Calculated properties

Crystal; System; Theory; Result
gaseous Ru(CO)3(tBu-dad)⁺; doublet, cation of: tricarbonyl(1,4-di-tert-butyl-1,4-diazabutadiene)ruthenium; ωB97X-D3(BJ); "center-to-ligand d_min(Ru–C) 1.918 Å; longest Ru(center)–C(ligand) distance 1.936 Å; Ru–N distance (center to ligand) 2.130 Å; smallest angle between two Ru–C bonds at the same Ru atom 85 degrees; largest C–Ru–C bond angle 95 degrees; smallest ∠(C–Ru–N) 97 degrees"
gaseous Ru(CO)4(thf)⁺; doublet, cation of: tetracarbonyl(tetrahydrofuran)ruthenium; ωB97X-D3(BJ); "center-to-ligand d_min(Ru–C) 1.909 Å; longest Ru(center)–C(ligand) distance 1.990 Å; Ru–O distance (center to ligand) 2.135 Å; smallest angle between two Ru–C bonds at the same Ru atom 90 degrees; largest C–Ru–C bond angle 169 degrees; smallest ∠(C–Ru–O) 88 degrees"